Simulation summary

HSE06 on r²SCAN geometries run on InGaZnO4 in the amorphous phase, O atom (bonded to 1 In and 3 Ga; 3.44 Å from the defect) at interstitial H (charge -1; as a hydroxyl; nearest metals Ga at 2.3 Å, Ga at 2.4 Å, Ga at 2.7 Å, Zn at 2.7 Å and Zn at 2.7 Å) (remark: such values missed their lab check; a learned potential made the glass; the structure isn't a minimum in HSE06; it may ionize in a larger cell; metals trap two of the electrons, and in HSE06 such forms are almost never as stable as charge +1; includes a lasting rearrangement of the glass) finished: quadrupole coupling C_Q of ¹⁷O = -3.90 MHz